First-principles data

Task: estimate the SCAN result for Cu2YMg [P4/mmm].
Answer: density of states within about 0.2 eV of the Fermi level 0.508 states/eV per atom and mean Fermi velocity 6.237 10⁵ m/s

Task: estimate the PBEsol+SOC result for Ru2LaSi2B [P4/mmm].
Answer: density of states within about 0.2 eV of the Fermi level 0.441 states/eV per atom

Q: What does rev-vdW-DF2 give for ZrHf2Se4Te2 [P3m1] (under 3 GPa pressure)?
A: The density of states within about 0.2 eV of the Fermi level is 0.255 states/eV per atom.

Q: What does DFT-PBEsol give for CuAgMg [P4/nmm] (remark: doubtful: it relaxed to a cell whose proportions differ from the given one's by over 8%)?
A: The density of states within about 0.2 eV of the Fermi level is 0.299 states/eV per atom, the Drude plasma energy (mean over directions) is 7.802 eV, the Drude plasma energy (in the basal plane) is 7.896 eV, the Drude plasma energy (along c) is 7.611 eV, the resistivity times mean free path, ρλ (mean over directions) is 9.126 10⁻¹⁶ Ω m² and the resistivity times mean free path, ρλ (in the basal plane) is 8.741 10⁻¹⁶ Ω m².

Q: What does r2SCAN+D3(BJ) give for Al2Ga3N4P [R3m]?
A: The density of states within about 0.2 eV of the Fermi level is 0.067 states/eV per atom.

Q: What does DFT-HSE06 give for Pb5C4Ge [Cm]?
A: The density of states within about 0.2 eV of the Fermi level is 0.100 states/eV per atom.

Q: What does DFT (LDA) give for Au2Mo3 [I4/mmm]?
A: The density of states within about 0.2 eV of the Fermi level is 0.732 states/eV per atom.

Q: What does DFT (LDA) give for HfScN2 [P6_3/mmc]?
A: The density of states within about 0.2 eV of the Fermi level is 0.289 states/eV per atom.

Q: What does TM give for AuGeAs2 [C2/m] (+3% biaxial strain in the (100) plane)?
A: The density of states within about 0.2 eV of the Fermi level is 0.307 states/eV per atom, the mean Fermi velocity is 8.989 10⁵ m/s, the energy relative to the unstrained cell is 17.16 meV/atom and the mean in-plane stress, positive in tension is 4.494 GPa.

Task: estimate the DFT-r2SCAN result for orthorhombic copper germanium selenide (+1% (001) biaxial strain).
Answer: density of states within about 0.2 eV of the Fermi level 0.137 states/eV per atom, energy relative to the unstrained cell 1.039 meV/atom and mean in-plane stress, positive in tension 0.760 GPa

Task: estimate the PBEsol+D3(BJ) result for BiTeSe [C2/m] (at the lattice parameters of SbTeSe).
Answer: density of states within about 0.2 eV of the Fermi level 0.502 states/eV per atom

Q: What does r2SCAN+rVV10 give for Sn2PdSrSi [I4mm]?
A: The density of states within about 0.2 eV of the Fermi level is 0.292 states/eV per atom.

Task: estimate the LDA (VWN) result for AgPdC2 [P6_3/mmc] (at the lattice parameters of PdAgO2).
Answer: density of states within about 0.2 eV of the Fermi level 0.880 states/eV per atom

Task: estimate the OFR2 result for WNb2ZrP4 [Pmm2] (at the lattice parameters of TaNb2WP4).
Answer: density of states within about 0.2 eV of the Fermi level 0.346 states/eV per atom

Task: estimate the DFT-HSE06 result for WHf3N4 [Cmmm].
Answer: density of states within about 0.2 eV of the Fermi level 0.188 states/eV per atom

Q: What does DFT-PBEsol give for SnHf2As3 [P-4m2] (at the lattice parameters of Hf2GeAs3)?
A: The density of states within about 0.2 eV of the Fermi level is 0.248 states/eV per atom, the Drude plasma energy (mean over directions) is 4.132 eV, the Drude plasma energy (in the basal plane) is 4.831 eV, the Drude plasma energy (along c) is 2.132 eV, the resistivity times mean free path, ρλ (mean over directions) is 21.49 10⁻¹⁶ Ω m² and the resistivity times mean free path, ρλ (in the basal plane) is 17.06 10⁻¹⁶ Ω m².

Q: What does r2SCAN+SOC give for GaHg3La4 [R-3m]?
A: The density of states within about 0.2 eV of the Fermi level is 1.293 states/eV per atom.

Q: What does DFT-HSE06 give for FeV5 [Cmmm]?
A: The density of states within about 0.2 eV of the Fermi level is 0.650 states/eV per atom.

Q: What does r2SCAN-L give for ZnCoRhTa [I-4m2]?
A: The density of states within about 0.2 eV of the Fermi level is 0.373 states/eV per atom and the mean Fermi velocity is 5.126 10⁵ m/s.

Task: estimate the LDA (VWN) result for Ga3Zn2La [P6/mmm].
Answer: density of states within about 0.2 eV of the Fermi level 0.420 states/eV per atom

Q: What does r2SCAN+D3(BJ)-ATM give for Ge8SiC [Imm2]?
A: The density of states within about 0.2 eV of the Fermi level is 0.049 states/eV per atom.

Task: estimate the AM05 result for PtRh2Ir [I4/mmm].
Answer: density of states within about 0.2 eV of the Fermi level 1.152 states/eV per atom and mean Fermi velocity 4.575 10⁵ m/s

Q: What does r2SCAN+SOC give for AgAuTiMg [F-43m]?
A: The density of states within about 0.2 eV of the Fermi level is 0.581 states/eV per atom and the mean Fermi velocity is 3.682 10⁵ m/s.

Q: What does mBEEF give for SnNb8 [Fmmm]?
A: The density of states within about 0.2 eV of the Fermi level is 1.000 states/eV per atom.